{"compound": "hydroxylated w-ZnO(0001) with a bridging OH coverage of 5.6 nm⁻²", "system": "Zn atom (in HOZn; bonded to O, and to 2 O of the surface) of the adsorbed product of the step O-ZnEt* + H2O → O-Zn(OH)* + C2H6 (earlier: ZnEt2 binds at O-H and loses Et as C2H6), at a coverage of 0.92/nm²", "method": "PBEsol ΔSCF on r2SCAN+rVV10 geometries", "remark": "its lab check passed, but had no case like this; the slab has an unscreened polarization field; the slab's own field lowers the top's lines by roughly 0.2 eV against the substrate's; the product may have lower forms", "E_B(Zn 2p3/2) − E_B(substrate Zn 2p3/2) [eV]": 0.89}
{"compound": "bare a-InGaZnO₄", "system": "surface Zn atom (bonded to 4 O; 1.7 Å below the adsorbate-free surface's top heavy atom) beside intact adsorbed SiH3(NiPr2), at a coverage of 0.86/nm²", "method": "HSE06 ΔSCF on r2SCAN+rVV10 geometries", "remark": "its lab check passed, but had no case like this; one small patch, and a learned potential made the glass; partly dissociated, with a bond stretched by over 18%; at best metastable, as a reacted form is lower; a bond of the surface opens", "E_B(Zn 2p3/2) − E_B(substrate Zn 2p3/2) [eV]": 0.02}